Calculated properties

According to HSE06 hybrid DFT, K2GeF8 in C2/m has a theoretical least direct gap of 5.82 eV and a theoretical band gap with spin-orbit coupling of 5.81 eV.
According to r2SCAN meta-GGA, CaPt in P63/mmc has a states at Fermi level with spin-orbit coupling of 0.34 per eV per atom and a cohesive energy with spin-orbit coupling of 4.53 eV/atom.
At the r2SCAN meta-GGA level, CaScPd2Ga2 in P-3m1 shows a bulk modulus of 77 GPa.
At the r²SCAN+rVV10 level, RhGeTe3 in R-3 shows a field gradient Vzz (Te) of 36.1 ×10²¹ V/m² and a field gradient's asymmetry (Te) of 0.48.
According to r2SCAN meta-GGA, YbPd5Al2 in I4/mmm has a resistivity times mean free path along worst axis of 16.2 ×10⁻¹⁶ Ω m².
According to HSE06 hybrid DFT, RbGa(HPO3)2 in P63mc has a theoretical least direct gap of 6.49 eV and a theoretical band gap with spin-orbit coupling of 6.49 eV.
According to r2SCAN meta-GGA, Ba2BiRuO6 in Fm-3m has a field gradient's asymmetry (Ru) of 0.00, a quadrupole coupling size (Ru) of 0.363 MHz, a highest NQR line (Ru) of 0.109 MHz, a field gradient Vzz (O) of 7.87 ×10²¹ V/m², a field gradient's asymmetry (O) of 0.00 and a quadrupole coupling size (O) of 4.87 MHz.
At the r2SCAN meta-GGA level, Y2FeB10 in Pbam shows an absorption of a small sphere in water (400 to 700 nm) of 10 μm²/μm³ and an absorption of a small sphere in water (700 to 1350 nm) of 5.7 μm²/μm³.
According to r2SCAN meta-GGA, Ca2MgAu4Si3 in P-4m2 has a theoretical band gap of 0.00 eV.
At the r2SCAN meta-GGA level, MnRu2Rh9 in P-1 shows a magnetic moment of 0.00 μB/atom.
According to r2SCAN meta-GGA, Tb5NiPb3 in P63/mcm has a permittivity at 633 nm (ε1) of 2.6 and a permittivity at 633 nm (ε2) of 16.
According to r2SCAN meta-GGA, LaY3Ga4 in P4/mmm has a mean Bader charge (La) of 1.13 e, a mean Bader charge (Y) of 1.46 e and a mean Bader charge (Ga) of -1.38 e.
At the r²SCAN+rVV10 level, FrK2Br3 in P-3m1 shows an electron effective mass of 0.40 m_e.
At the r2SCAN meta-GGA level, La2Ir4Ga3Ge in P-4m2 shows a formation energy of -0.82 eV/atom.
At the r2SCAN meta-GGA level, NaBiO2 in C2/c shows an electron density of states mass of 0.45 m_e, an effective density of conduction states at 300 K of 7.5e+18 per cm³, a distance to the next conduction band of 1.54 eV, a hole mass of 0.84 m_e, a hole density of states mass of 1.1 m_e and an effective density of valence states at 300 K of 2.8e+19 per cm³.
At the r2SCAN meta-GGA level, TiMoGe in Pnma shows a colour CIELAB (L*) of 78, a colour CIELAB (a*) of 1, a colour CIELAB (b*) of 3 and a colour CIELAB (C*) of 3.